DFT results

Q: What does LAK ΔSCF on r2SCAN geometries give for an O atom (neighbours Ga at 1.92 Å (which has 4 O), Ga at 1.96 Å (4 O), Ga at 1.97 Å (4 O), In at 2.45 Å (6 O); 2.22 Å from the defect) at an O vacancy (charge +2; the missing O was bonded to 1 In and 2 Ga; nearest metals Ga at 1.9 Å, Ga at 2.1 Å, In at 2.1 Å, In at 3.3 Å and Ga at 3.5 Å) in amorphous oxide with a metal composition of In:Ga:Zn = 3:2:1 (remark: not checked against measurements; a learned potential made the glass; includes a lasting rearrangement of the glass; without the cell's charged background, about 0.2 eV higher per unit of positive charge)?
A: The O 1s core-level shift (CLS) from the mean O binding energy in the pristine film is 1.48 eV.

Q: What does HSE06 ΔSCF on r2SCAN geometries give for an O atom (of a hydroxyl; neighbours Ga at 2.08 Å (which has 6 O), Zn at 2.08 Å (3 O), Ga at 2.18 Å (5 O); H at 0.997 Å; 1.0 Å from the defect) at interstitial H (charge -1; as a hydroxyl; nearest metals Zn at 2.2 Å, Ga at 2.6 Å, Ga at 2.7 Å, Ga at 2.8 Å and Ga at 2.9 Å) in amorphous Ga-Zn-O with Ga:Zn = 5:1 (remark: a learned potential made the glass; metals trap two of the electrons; includes a lasting rearrangement of the glass; without the cell's charged background, about 0.2 eV higher per unit of positive charge)?
A: The O 1s core-level shift (CLS) from the mean O binding energy in the pristine film is 0.30 eV.

Task: estimate the HSE06 ΔSCF result for an O atom (bonded to 1 Si at 1.67 Å and 2 Hf at 2.11 to 2.30 Å; 5.2 Å from the defect's centre; 3.2 Å into the amorphous HfSiO4 from the interface) at an O vacancy (charge +2; 2.8 Å into the amorphous HfSiO4 from the interface) in a stack of HfSiO₄/Si(001) interface (remark: atoms' shifts narrowly missed their lab check; one small model of the interface).
Answer: O 1s BE shift vs. the same atom without the defect 1.72 eV

Task: estimate the r2SCAN ΔSCF result for an O atom (neighbours Zn at 1.92 Å (which has 4 O), Zn at 1.96 Å (3 O), In at 2.12 Å (5 O), Zn at 2.27 Å (3 O); 2.71 Å from the defect) at interstitial H (charge -1; as H on metal; nearest metals Zn at 1.6 Å, Zn at 1.7 Å, In at 3.0 Å, Zn at 3.0 Å and In at 3.1 Å) in amorphous In-Zn-O with In:Zn = 1:3 (remark: not checked against measurements; a learned potential made the glass; the structure isn't a minimum in HSE06; usually not the lowest form at this charge; without the cell's charged background, about 0.2 eV higher per unit of positive charge).
Answer: O 1s core-level shift (CLS) from the mean O binding energy in the pristine film -0.33 eV

Q: What does HSE06 ΔSCF give for an O atom (bonded to 1 Si at 1.80 Å and 2 Hf at 2.03 to 2.12 Å; 3.4 Å from the defect's centre; at the interface) at an O vacancy (charge -2; 3.4 Å into the monoclinic HfO2 from the interface) in a stack of m-HfO₂(001) on a-SiO₂ (remark: atoms' shifts narrowly missed their lab check; one small model of the interface)?
A: The O 1s BE shift vs. the same atom without the defect is -0.06 eV.

Task: estimate the LAK ΔSCF on r2SCAN geometries result for an O atom (of a hydroxyl; neighbours Zn at 2.08 Å (which has 4 O), Zn at 2.08 Å (4 O), In at 2.17 Å (6 O); H at 0.987 Å; 0.99 Å from the defect) at interstitial H (charge +1; as a hydroxyl; nearest metals Zn at 2.5 Å, Zn at 2.5 Å, In at 2.6 Å, In at 2.7 Å and In at 2.8 Å) in amorphous In-Ga-Zn oxide (In:Ga:Zn = 1:3:2) (remark: a learned potential made the glass; without the cell's charged background, about 0.2 eV higher per unit of positive charge).
Answer: O 1s core-level shift (CLS) from the mean O binding energy in the pristine film 1.79 eV

Task: estimate the HSE06 ΔSCF result for an O atom (bonded to 1 Zn at 2.03 Å and 2 In at 2.09 to 2.10 Å; 2.6 Å from the defect's centre; 3.1 Å into the amorphous InGaZnO4 from the interface) at a Ga vacancy with added H (charge 0; 1.3 Å into the amorphous InGaZnO4 from the interface) in a stack of a-SiO₂-coated a-InGaZnO₄ (model structure 2) (remark: atoms' shifts narrowly missed their lab check; one small model of the interface; includes a wider rearrangement of the stack; atoms move off their sites).
Answer: ΔEB(O 1s) referenced to the average line position inside the a-InGaZnO₄ layer without the defect -0.65 eV

Q: What does PBEsol ΔSCF on r2SCAN+rVV10 geometries give for an O atom (in C11H19O2; bonded to C, and to Cu of the surface; one of 2 alike) of reacted 2,2,6,6-tetramethyl-3,5-heptanedione (enol) (split into C11H19O2 (on Cu) and H (on O)) on clean Cu₂O(111) (coverage 0.81 per nm²) (remark: not checked against measurements; another termination may be more stable; the surface is metastable, as it has a lower form; includes a rearrangement of the slab; other products may be lower; less sure, as electrons probably drifted into a level that the hole pulls down)?
A: The core-level O 1s binding-energy shift (relative to O bonded to C in gaseous Hthd) is -0.17 eV.

Q: What does r2SCAN ΔSCF give for Bi on Al's site in rhombohedral LaAlO3 (R-3c) (charge 0, atom: O with 1 Al at 1.78 Å, 1 Bi at 2.20 Å and 4 La at 2.40 to 3.26 Å, 2.2 Å from the defect) (remark: such values missed their lab check)?
A: The O 1s core-level binding energy shift from the defect-free crystal is -0.57 eV, the O 1s initial-state CLS vs. defect-free bulk is -0.25 eV and the screening contribution to the O 1s binding-energy shift with respect to the pristine crystal is -0.32 eV.

Q: What does HSE06 ΔSCF on r2SCAN+rVV10 geometries give for an O atom (in C3H7AlO; bonded to C and Al, and to Ga of the surface) of the adsorbed product of the step O-H* + O-AlMe(OiPr)* → (O)2Al(OiPr)* + CH4 (earlier: AlMe2(OiPr) monomer binds at O-H and loses Me as CH4) on amorphous InGaZnO₄ surface with OH at an areal density of 6.9 nm⁻² (coverage 0.86 per nm²) (remark: not checked against measurements; one small patch, and a learned potential made the glass; the surface is metastable, as it has a lower form; the product may have lower forms)?
A: The chemical shift ΔEb of the O 1s photoelectron line, taking O attached to C and Al in gas-phase AlMe₂(OiPr) as zero is 0.24 eV.

Q: What does r2SCAN ΔSCF on HSE06 geometries give for an O atom (bonded to 2 Si at 1.61 to 1.63 Å with an angle of 136°; 3.4 Å from the defect's centre; 1.6 Å into the amorphous SiO2 from the interface) at a Ge dangling bond (backed by two Ge and one Si) (charge 0; spin moment 1 μB; 0.5 Å into the Si0.25Ge0.75 from the interface) in a stack of SiO2 on relaxed Si0.25Ge0.75(001) (remark: atoms' shifts narrowly missed their lab check; one small model of the interface; the alloy is an ordered stand-in; the mean of any spin-split line)?
A: The O 1s BE shift vs. the same atom without the defect is -0.08 eV.

Task: estimate the r2SCAN ΔSCF result for an O atom (neighbours In at 2.18 Å (which has 5 O), In at 2.26 Å (5 O), In at 2.31 Å (6 O), In at 2.35 Å (5 O); 2.15 Å from the defect) at an O vacancy (charge +2; the missing O was bonded to 2 In and 1 Zn; nearest metals Zn at 1.9 Å, In at 1.9 Å, In at 2.3 Å, In at 3.1 Å and In at 3.2 Å) in amorphous oxide with a metal composition of In:Ga:Zn = 4:1:1 (remark: not checked against measurements; a learned potential made the glass; without the cell's charged background, about 0.2 eV higher per unit of positive charge).
Answer: O 1s core-level shift (CLS) from the mean O binding energy in the pristine film -0.19 eV

Q: What does r2SCAN ΔSCF give for a random atom in amorphous In-Ga-O with In:Ga = 1:1 (defect-free) (remark: not checked against measurements; a learned potential made the glass)?
A: The average O 1s binding energy shift of the 7 O atoms coordinated by 3 In, with respect to the O average in the defect-free film is -0.56 eV, the ΔBE(O 1s) vs. the defect-free film's O mean, avg. of the 6 sites bonded to 3 In + 1 Ga is 0.14 eV, the average O 1s binding energy shift of the 3 O atoms coordinated by 4 In, with respect to the O average in the defect-free film is -0.03 eV and the ΔBE(O 1s) vs. the defect-free film's O mean, avg. of the 17 sites bonded to 1 In + 2 Ga is 0.15 eV.

Task: estimate the LAK ΔSCF on r2SCAN geometries result for an O atom (of a hydroxyl; neighbours In at 2.14 Å (which has 6 O), In at 2.24 Å (6 O); H at 0.982 Å; 0.98 Å from the defect) at interstitial H (charge -1; as a hydroxyl; nearest metals In at 2.6 Å, In at 2.6 Å, In at 2.7 Å, In at 2.7 Å and In at 3.1 Å) in amorphous In-Ga oxide (In:Ga = 3:1) (remark: a learned potential made the glass; metals trap two of the electrons, and in HSE06 such forms are almost never as stable as charge +1; includes a lasting rearrangement of the glass; without the cell's charged background, about 0.2 eV higher per unit of positive charge).
Answer: O 1s core-level shift (CLS) from the mean O binding energy in the pristine film 1.22 eV

Task: estimate the LAK ΔSCF on r2SCAN geometries result for an O atom (neighbours Zn at 1.97 Å (which has 4 O), Zn at 2.04 Å (4 O), In at 2.09 Å (5 O), In at 2.33 Å (6 O); 2.45 Å from the defect) at an O vacancy (charge 0; the missing O was bonded to 1 Ga and 3 Zn; nearest metals Ga at 1.4 Å, Zn at 1.7 Å, Zn at 1.8 Å, Zn at 2.5 Å and Zn at 3.5 Å) in amorphous In-Ga-Zn oxide (In:Ga:Zn = 1:3:6) (remark: not checked against measurements; a learned potential made the glass).
Answer: O 1s core-level shift (CLS) from the mean O binding energy in the pristine film -0.04 eV

Q: What does PBEsol ΔSCF on HSE06 geometries give for an O atom (bonded to 3 Al at 1.76 to 1.89 Å; 2.7 Å from the defect's centre; 2.4 Å into the amorphous Al2O3 from the interface) at an O vacancy (charge +2; 2.0 Å into the amorphous Al2O3 from the interface) in a stack of amorphous Al2O3 on amorphous InGaZnO4 (remark: atoms' shifts narrowly missed their lab check; one small model of the interface; includes a wider rearrangement of the stack)?
A: The ΔEB(O 1s) referenced to the average line position inside the a-Al₂O₃ layer without the defect is -0.08 eV, the initial-state O 1s CLS vs. the mean line of the defect-free a-Al₂O₃ interior is -0.01 eV and the core-hole screening part of the oxygen 1s XPS peak shift from the mean position inside the defect-free amorphous Al₂O₃ layer is -0.07 eV.